Within rev-vdW-DF2, Cr3TeSe8 (P-3m1, No. 164) (remark: doubtful: the cell and its end members may not have kept one structure) is found to have an energy of mixing from TeSe2 and CrSe2 in the P-3m1 structure of 29.84 meV/atom.

CrTeSe4 (P2/m, No. 10) was studied in r2SCAN+rVV10 (remark: doubtful: it includes the strain energy of another functional's geometry), where its energy of mixing from TeSe2 and CrSe2 in the P-3m1 structure equals -9.200 meV/atom.